zinc-blende AlAs (F-43m), interstitial P, charge -1, no free-carrier scattering by HSE06 (partly with r2SCAN force constants) + T-matrix and Boltzmann transport (remark: the same calculation in r2SCAN missed its lab check on dopants that give free carriers; the defect's scattering is probably a little low; from a small supercell, whose images affect the defect strongly) -> lattice thermal conductivity at 300 K (1e17 defects/cm³) 99.6 W/(m K), lattice thermal conductivity at 300 K (1e18 defects/cm³) 95.2 W/(m K), lattice thermal conductivity at 300 K (1e19 defects/cm³) 70.4 W/(m K), lattice thermal conductivity at 300 K (1e20 defects/cm³) 29.0 W/(m K), lattice thermal conductivity at 300 K (1e21 defects/cm³) 9.37 W/(m K)
diffusion of the Si vacancy along the coincidence interface of tetragonal MoSi2(110) with Ti(0001), CSL-type match of 4:9 surface cells, in-plane rotation 0.1°, Ti strain 2.8% and 2.5% by RPBE (remark: the same calculation in r2SCAN missed its lab check; an idealized interface) -> migration barrier in the easiest direction minus the bulk's, plus the segregation energy 0.26 eV
gaseous SiMe3(StBu), name: (tert-butanethiolato)trimethylsilane by binary-encounter-Bethe (BEB) theory on G0W0 levels//ωB97X-D3(BJ) (remark: not checked against measurements) -> electron energy at the peak of the ionization cross section 68 eV
the aqueous equilibrium [MoO2(C3H3O4)2(H2O)] ⇌ [MoO2(C3H2O4)(C3H3O4)(H2O)]⁻ + H⁺, ligand, in any protonation state: malonate by ωB97M-V/C-PCM//B3LYP-D4 with no outer waters and a literature proton hydration energy (remark: the same calculation in ωB97M-V/SMD missed its lab check) -> pKa at 25 °C -6.0
rutile-phase GeO2 (space group P42/mnm) with 4.17% of the Ge atoms replaced by Sb (1.5×10²¹ cm⁻³), neutral dopants arranged periodically, fixed undoped r2SCAN cell, without spin-orbit interaction by HSE06 on r2SCAN geometries (remark: not checked against measurements) -> band velocity relative to the undoped band's (corrected for the array's band folding, at the Fermi surface) 1.06, spectral weight kept by the unfolded band (at the Fermi surface) 90 %, share of the band on Sb (at the Fermi surface) 9.6 %, share of the band on the replaced atom before doping (at the Fermi surface) 2.4 %
La/V co-doped tetragonal ZrO2 (P42/nmc) with 3.12% La and 3.12% V on the cation sites, zero external stress, random alloy modelled by one Zr30LaVO64 SQS by DFT-PBEsol (remark: not checked against measurements) -> mean optical permittivity 5.61
HBr adsorbed on AlN(10-10), with one F on each top Al and one H on each top N, coverage 1.08 per nm², intact by HSE06-D3//r2SCAN+rVV10 (remark: not checked against measurements) -> adsorption energy (negative if bound) -0.46 eV
clean Nb(110) single-crystal surface, ordered monolayer of the phosphonic acid C8H19O3P (R-PO(OH)2 → RPO3H* + ½ H2, R = octyl), 1-molecule cell, 4.34 molecules/nm² by optB88-vdW on rev-vdW-DF2 geometries (remark: not checked against measurements; noisy by about 0.05 eV) -> work function of the uncoated surface 4.71 eV
Ru(CO)4 on Ru(0001) with 5.9 preadsorbed O atoms per nm², 1.02 nm² of surface per periodic cell by optB88-vdW//rev-vdW-DF2 (remark: the same calculation in rev-vdW-DF2 missed its lab check on clean surfaces; a ligand is bound by another atom than usual; an adsorbed state may be short-lived; it may split as it lands) -> change in adsorption energy from the clean surface (positive if weaker) 0.95 eV
a 6-layer stack of WS2 in AbA BcB CaC AbA BcB AbA stacking, sites lettered from the bottom, anions in capitals by rev-vdW-DF2 with spin-orbit coupling (remark: not checked against measurements) -> mean electrostatic potential at layer 2's atoms minus layer 1's (from the bottom) -51.7 mV, mean electrostatic potential at layer 3's atoms minus layer 2's (from the bottom) -60.6 mV, mean electrostatic potential at layer 4's atoms minus layer 3's (from the bottom) -60.7 mV, mean electrostatic potential at layer 5's atoms minus layer 4's (from the bottom) -59.8 mV, mean electrostatic potential at layer 6's atoms minus layer 5's (from the bottom) 50.7 mV
Mo(110) surface with a 1/2 ML (2×1) oxygen overlayer in threefold sites, C atom (in C6H14N; bonded to H, N and 2 C; C-N 1.50 Å, C-C 1.53 Å) of the adsorbed product of the step SiH3(NiPr2) → SiH3* + NiPr2*, adsorption density 0.89 nm⁻² by r2SCAN+rVV10 (remark: the product may have lower forms) -> bond length C-H 1.10 Å, height above the adsorbate-free surface's top heavy atom 1.8 Å
ordered Hf0.5Zr0.5O2 (Pc, #7), H_i-H_i complex, polar orthorhombic phase, Hf and Zr in alternate (001) planes, charge -2, C1 symmetry, local vibrational mode: the 6th highest of 6, shared by the defect's H and H by DFT (r2SCAN) -> harmonic wavenumber 903 cm-1
wurtzite AlN with Li on 2.08% of the cation sites and Ti on 4.17% of the cation sites, stress-free, one quasi-random Al45Ti2LiN48 cell, lowest unconstrained path found for polarization reversal in 48 formula units by r2SCAN+rVV10 (remark: not checked against measurements) -> switching barrier 83.5 meV per formula unit
SiMe2(NMe2)2 adsorbed on hydroxylated monoclinic HfO2(001), with 7.6 bridging OH per nm², coverage 0.95 per nm², intact by ωB97M-V//r2SCAN+rVV10 (remark: not checked against measurements) -> adsorption energy (negative if bound) -1.09 eV
amorphous In-Ga-Zn oxide (In:Ga:Zn = 4:1:1), O atom (neighbours Zn at 1.96 Å (which has 5 O), In at 2.04 Å (5 O), In at 2.06 Å (6 O); 3.15 Å from the defect) at an O vacancy holding one H (charge -1; as H on metal; the missing O was bonded to 3 In; nearest metals In at 1.4 Å, In at 2.2 Å, In at 2.6 Å, In at 3.6 Å and Ga at 3.8 Å) by LAK ΔSCF on r2SCAN geometries (remark: not checked against measurements; a learned potential made the glass; metals trap two of the electrons, and in HSE06 such forms are almost never as stable as charge +1; includes a lasting rearrangement of the glass; without the cell's charged background, about 0.2 eV higher per unit of positive charge) -> core-level O 1s binding-energy shift (relative to its element's mean in the defect-free film) -0.80 eV
one P atom on suspended 1H-WSe2 monolayer with a closest-spaced top–bottom pair of Se vacancies by transition-state theory on rev-vdW-DF2 on r2SCAN+rVV10 geometries (remark: not checked against measurements; bonds of the sheet break open; only between two bound sites, not for getting free; leaving the opening costs more; rough, by a factor of ten or more; no tunnelling) -> log10 of the rate of crossing the barrier through the sheet in s⁻¹ (from where it lands, 25 °C) -10.0, log10 of the rate of crossing the barrier through the sheet in s⁻¹ (from where it lands, 400 °C) 2.7